DFT results

clean Mo(100) surface after uptake of 2.5 N atoms/nm², surface area of 0.79 nm² per cell by RPBE//r²SCAN+rVV10 (remark: r2SCAN+rVV10 missed its lab check on level shifts; r2SCAN+rVV10's magnetism here may be an artefact) -> electronic work function 3.62 eV, shift in work function (ΔΦ) caused by the surface modification -0.29 eV
melt-quenched amorphous InGaZnO4 (quench rate 270 K/ps), In atom (bonded to 5 O; to 6 O without the defect; 2.65 Å from the defect) at an O vacancy holding one H (charge -1; as H on metal; the missing O was bonded to 2 In and 2 Zn; nearest metals Zn at 1.7 Å, Zn at 1.9 Å, In at 2.7 Å, In at 2.7 Å and Ga at 3.2 Å) by r2SCAN (remark: not checked against measurements; a learned potential made the glass; metals trap two of the electrons, and in HSE06 such forms are almost never as stable as charge +1; includes a lasting rearrangement of the glass; without the cell's charged background, about 0.2 eV higher per unit of positive charge; with the core hole its sign may differ) -> In 1s BE shift (initial state only) vs. mean In BE of the defect-free film 0.17 eV, In 1s binding energy shift in the initial-state approximation, relative to the same atom without the defect 0.17 eV
the gas-phase dissociative electron attachment e⁻ + PhNMe2 → C7H8N (SMILES C[N]c1ccccc1) + CH3⁻, parent molecule: N,N-dimethylaniline by r²SCAN-D4//ωB97X-D3(BJ) (remark: not checked against measurements) -> 0 K thermochemical limit for the reaction 2.74 eV
the gas-phase dissociative electron attachment e⁻ + RuOCl4 → RuCl4 + O⁻ by ωB97M-V//ωB97X-D3(BJ) (remark: not checked against measurements; unsure, as CCSD(T) disagrees; a ground state's spin is unsure) -> 0 K thermochemical limit for the reaction 1.42 eV
gas-phase ion-pair formation e⁻ + As(NMe2)3 → As(NMe2)2⁺ + NMe2⁻ + e⁻ by B2GP-PLYP-D3(BJ)//ωB97X-D3(BJ) (remark: not checked against measurements) -> 0 K thermochemical limit for the reaction 7.71 eV
N on O's site in amorphous In-Ga-Zn oxide (In:Ga:Zn = 1:2:1), at an O site originally bonded to Ga at 1.88 Å, Ga at 1.93 Å, Ga at 1.98 Å by HSE06 (remark: a learned potential made the glass; not checked against measurements, and a related check on crystals missed; the RPA puts such levels lower in energy; one site in one model; includes a lasting rearrangement of the glass) -> transition level ε(−/+) measured down from the CBM 0.94 eV
In2O3 with an amorphous structure, O atom (bonded to 4 In; 3.43 Å from the defect) at interstitial H (charge -1; as a hydroxyl; nearest metals In at 2.7 Å, In at 2.7 Å, In at 2.8 Å, In at 3.0 Å and In at 3.1 Å) by r2SCAN (remark: not checked against measurements; a learned potential made the glass; it may ionize in a larger cell; metals trap two of the electrons, and in HSE06 such forms are almost never as stable as charge +1; without the cell's charged background, about 0.2 eV higher per unit of positive charge; with the core hole its sign may differ) -> O 1s BE shift (initial state only) vs. mean O BE of the defect-free film 0.62 eV, O 1s binding energy shift in the initial-state approximation, relative to the same atom without the defect -0.20 eV
the bcc Mo(110) / 3 atomic planes of N-terminated rock-salt TiN(111) / bcc W(110) junction, listed from the bottom up, matched at 10:9:10 surface cells, strained by up to 1.1%, close-packed rows parallel by PBEsol + Landauer transport (remark: the same calculation in r2SCAN missed its lab check on sharp joins of pure metals; an idealized interface) -> specific resistance 2.42 fΩ m², mean probability of electron backscattering into the lower Mo for incidence from that side 75.2 %, mean electron reflectivity seen from the upper W 67.3 %, Landauer conductance divided by cross-sectional area 0.2944 ×10¹⁵ S/m²
L10 PdZn (P4/mmm) by rev-vdW-DF2 -> shortest Pd-Pd interatomic distance 2.888 Å, minimum Pd-Zn distance 2.656 Å, shortest Zn-Zn interatomic distance 2.888 Å
β-Si3N4(0001) surface terminated with 6.0 OH and 6.0 NH per nm², band of the O-H stretch of hydrogen-bonded OH bonded to Si (9 modes per cell), in-plane cell area of 1.5 nm² by rev-vdW-DF2 (remark: not checked against measurements) -> IIR per cell (E ⊥ surface) 70 km/mol
elementary step cyclo[CH2CH2CH2CHCHCH]* → 1,3-CHD* + H* over Rh(111), chd: 1,3-cyclohexadiene by rev-vdW-DF2 (remark: this method missed its lab check) -> Ea from the adsorbed reactant 0.50 eV
clean W(110) single-crystal surface, ordered monolayer of the thiol C12H23F3S (R-SH → RS* + ½ H2, R = 12,12,12-trifluorododecyl), 4.04 molecules/nm², 2 per cell by rev-vdW-DF2 (remark: this kind of calculation missed its lab check; such tilts were far too large) -> average tail tilt angle from the surface normal 43 °
gaseous [V(nPr)4]2 by r²SCAN-D4//PBE0-D3(BJ) (remark: a ground state's spin is unsure) -> singlet → triplet spin-state energy ΔE 0.0 kJ mol⁻¹
isolated neutral Cr–Ge atom pair, lowest state found, E(AB) − E(A) − E(B) by scalar-relativistic CCSD(T) (remark: not checked against measurements) -> interaction energy at a separation of 0.6 Å 679.6 eV, interaction energy at a separation of 0.7 Å 404.7 eV, interaction energy at a separation of 0.8 Å 253.2 eV, interaction energy at a separation of 0.9 Å 159.7 eV, interaction energy at a separation of 1 Å 100.8 eV, interaction energy at a separation of 1.1 Å 64.09 eV
amorphous In-Ga-Zn oxide (In:Ga:Zn = 2:1:1), O atom (bonded to 2 In, 1 Ga and 1 Zn; to 2 In and 1 Ga without the defect; 2.40 Å from the defect) at interstitial H (charge -1; as H on metal; nearest metals Ga at 1.8 Å, In at 2.0 Å, Zn at 2.5 Å, In at 3.1 Å and Ga at 3.2 Å) by r2SCAN (remark: such values missed their lab check; a learned potential made the glass; usually not the lowest form at this charge) -> electric quadrupole coupling constant C_Q of the O-17 nucleus -2.94 MHz, EFG asymmetry parameter η 0.37
gas-phase reaction Al(dmap)I2 → Al(CH3)I2 + CH3N(CH3)CH2CHO, dmap: 1-dimethylamino-2-propoxide by rev-vdW-DF2//PBE0-D3(BJ) (remark: not checked against measurements) -> ΔH_298K of reaction 272.9 kJ mol⁻¹
aqueous cleavage of the Ti-N bond of Ti(OOH)(OH)2-NHTi(OH)3 (a cluster model of titanium nitride in peroxide) by F⁻, 3 additional explicit waters, etchant concentration 1 mol/L, via initial coordination of the entering group to the metal by r²SCAN-D4/SMD//B3LYP-D4 (remark: this method missed its lab check; includes the metal's uptake of water; the metal may hold too few waters; forms with a further bridge, which can be much lower, were left out) -> ΔGRC relative to isolated reactants (T = 25 °C) 9.9 kJ mol⁻¹, activation free energy from the separated reactants to the first transition state (Ti–F bond formation) at 25 °C 27.8 kJ mol⁻¹, Gibbs free energy of the intermediate (bond intact, new non-water ligand on the metal) relative to the separated reactants at 25 °C -19.6 kJ mol⁻¹, Gibbs energy at 25 °C of the second transition state, where the titanium–nitrogen bond breaks, referenced to infinitely separated reactants 0.5 kJ mol⁻¹, ΔG of the product complex vs. separated reactants (25 °C) -58.8 kJ mol⁻¹
amorphous In-Ga mixed oxide with a molar In-to-Ga ratio of 1:5, Ga atom (bonded to 4 O; 3.94 Å from the defect) at an O vacancy (charge 0; the missing O was bonded to 1 In and 3 Ga; nearest metals Ga at 1.3 Å, In at 2.2 Å, Ga at 2.4 Å, Ga at 3.0 Å and In at 3.5 Å) by r2SCAN (remark: such values missed their lab check; a learned potential made the glass) -> ⁷¹Ga NMR quadrupolar coupling parameter C_Q 23.1 MHz, EFG asymmetry parameter η 0.32
wurtzite gallium nitride, interstitial N adjacent to Ga-site Al, charge +1, spin 1, about Cs symmetry, nucleus: Al with 4 N at 1.85 to 1.90 Å, part of the defect, 2.69 Å from the atom with the most spin by HSE06 (remark: the isotropic part lacks core polarization) -> isotropic hyperfine parameter a for ²⁷Al 26.8 MHz, ²⁷Al dipolar hyperfine coupling b (A∥ = a_iso + 2b) 4.27 MHz
the reaction AlCpI2* → AlCpI* + I* on Al/Sc-terminated Al3Sc(111) by rev-vdW-DF2 -> d(Al–I) at the transition state for the bond being cleaved 3.22 Å, abs(ν_imag) at the TS, rigid slab 19 cm^-1, Q_ads^TS (Bader, net) -0.97 e, E_ZPE(TS) − E_ZPE(IS) -0.01 eV
C (Fd-3m), interstitial C next to interstitial C, charge -1, spin 1/2, about C1 symmetry, nucleus: C with 3 C at 1.36 to 1.43 Å, part of the defect, 2.21 Å from the atom with the most spin by r²SCAN on HSE06 geometries (remark: in a test radical the isotropic part was over 25% off the all-electron value) -> isotropic ¹³C hyperfine coupling constant 166 MHz, b(¹³C) (where A∥ = a + 2b) 30.5 MHz
amorphous Ga-Zn oxide (Ga:Zn = 5:1), Ga atom (neighbours O at 1.91, 1.95, 2.03 and 2.16 Å; nearest metal Ga at 2.86 Å; 2.02 Å from the defect) with the most spin in its sphere at an O vacancy (charge +1; the missing O was bonded to 2 Ga and 2 Zn; nearest metals Ga at 2.0 Å, Ga at 2.1 Å, Zn at 2.5 Å, Zn at 2.7 Å and Ga at 3.1 Å) by LAK on r²SCAN geometries (remark: not checked against measurements; a learned potential made the glass; the isotropic part lacks core polarization; this form is never the stable one in HSE06) -> isotropic ⁶⁹Ga hyperfine interaction A_iso 4201 MHz, principal value of A(⁶⁹Ga) with the smallest magnitude 4144 MHz, principal ⁶⁹Ga HFCC (middle in magnitude) 4153 MHz, ⁶⁹Ga hyperfine coupling Azz (largest-magnitude principal value) 4305 MHz
Pt(111) without adsorbates, one impact of a neutral 6.8 eV Xe atom, target at 0 K, bombarded at 45° to the normal, line of incidence 1.30 and 0.93 Å from two Pt atoms in the top surface plane, depth zero at the highest host atom, negative on the vacuum side by r²SCAN molecular dynamics (remark: one trajectory, not a mean) -> projectile's kinetic energy 1.3 fs into the simulation 6.85 eV, projectile's kinetic energy 24 fs into the simulation 6.89 eV, projectile's kinetic energy 44.4 fs into the simulation 6.91 eV, projectile's kinetic energy 64.9 fs into the simulation 6.82 eV, projectile's kinetic energy 85.6 fs into the simulation 6.38 eV, projectile's kinetic energy 107.5 fs into the simulation 5.18 eV
adsorbed Mo monomer on a pseudomorphic Re double layer on Ru(0001) by r²SCAN+rVV10 (remark: the added element's arrangement is assumed) -> nearest Re neighbor distance at the minimum-energy binding site 2.42 Å, elevation above the unadsorbed surface's outermost atom at the energetically lowest site 1.91 Å, Bader partial charge at the energetically preferred site 0.28 e, adatom local spin magnetic moment, magnitude, by Hirshfeld analysis at the energetically most favourable site 0.00 Bohr magnetons, energy in the hcp hollow less that in the fcc hollow -0.308 eV